DFT results

- cyclo[CH2CHCHCHCHCH] adsorbed on Rh(211): optB88-vdW//rev-vdW-DF2 (remark: the same calculation in rev-vdW-DF2 missed its lab check) formation energy with CH4(g) and H2(g) as reference states 3.90 eV
- O interstitial defect in amorphous InGaZnO4, cooling rate = 3 K/ps, at a site where it rests at charge 0 as a peroxide ion, with O bonded to Ga at 1.89 Å, In at 2.19 Å, and O bonded to Zn at 1.96 Å, In at 2.25 Å, Ga at 2.33 Å, Fermi level at the conduction band minimum, against ½O2: HISS (remark: a learned potential made the glass; not checked against measurements, and a related check on crystals missed; a single hole may be bound too weakly; one site in one model) formation energy in charge state -1 -0.35 eV
- CH2C(CH2)OH/Ir(111): RPBE//rev-vdW-DF2 (remark: the same calculation in rev-vdW-DF2 missed its lab check) energy of formation from CH4(g), H2O(g) and H2(g) 3.60 eV
- oxygen vacancy near the a-HfO2/a-InGa3Zn2O8 interface, interface 1, depth 4.1 Å into a-InGa3Zn2O8, CN(Ga) = 1, CN(In) = 2, Fermi energy at the a-InGa3Zn2O8 VBM, molecular O2 as reference: r2SCAN meta-GGA (remark: one site in one model; not checked against measurements) defect formation energy in charge state +1 1.94 eV, defect formation energy in charge state 0 3.79 eV
- Ni(dmap) adsorbed on Ni/Si-terminated NiSi(111), dmap: 1-dimethylamino-2-propoxide: r2SCAN+rVV10//rev-vdW-DF2 (remark: the same calculation in rev-vdW-DF2 missed its lab check) ΔEf (vs. Ni(s), CH4(g), H2O(g), NH3(g), H2(g)) 1.80 eV
- SiHCl2* on Si-terminated PtSi(011) (setting with b < a < c): optB88-vdW//rev-vdW-DF2 (remark: the same calculation in rev-vdW-DF2 missed its lab check) energy of formation from HCl(g), SiH4(g) and H2(g) -2.72 eV
- Al(N(CH3)2)(iPr-amd) adsorbed on Al/Ni-terminated NiAl(110), iPr-amd: N,N'-diisopropylacetamidinate: optB88-vdW//rev-vdW-DF2 (remark: the same calculation in rev-vdW-DF2 missed its lab check) formation energy referenced to solid Al and gas-phase CH4, NH3 and H2 4.59 eV
- interstitial H near the interface of amorphous ZrO2 on amorphous Al2O3, 5.8 Å into the amorphous ZrO2 from interface 2, bonded to 1 O at charge +1, bonded to 2 Zr at charge -1, Fermi level at the VBM of amorphous ZrO2, against H2 molecules: HSE06 hybrid DFT (remark: one site in one model; not checked against measurements) defect formation energy in charge state +1 -3.65 eV, defect formation energy in charge state -1 4.37 eV
- CH3CH(CH3)NCHC on Si-terminated NiSi2(111): optB88-vdW//rev-vdW-DF2 (remark: the same calculation in rev-vdW-DF2 missed its lab check) energy of formation from CH4(g), NH3(g) and H2(g) 4.48 eV
- RuCl2(CO) adsorbed on Ru(0001) precovered with 5.9 N per nm², 1.02 nm² cell: rev-vdW-DF2 (remark: this method missed its lab check on clean surfaces; the layer rearranges into a higher form than its reference, and a lower one may exist) ΔEf (vs. Ru(s), CH4(g), H2O(g), HCl(g), H2(g)) 0.48 eV
- Mo(CH2CHCH2)(CO)/Mo(110): rev-vdW-DF2 (remark: this method missed its lab check) formation energy referenced to solid Mo and gas-phase CH4, H2O and H2 2.56 eV
- Ta(NH)Cl5 adsorbed on the N-terminated (10-11) surface of ε-TaN: optB88-vdW//rev-vdW-DF2 (remark: the same calculation in rev-vdW-DF2 missed its lab check) formation energy referenced to solid Ta and gas-phase HCl, NH3 and H2 -9.06 eV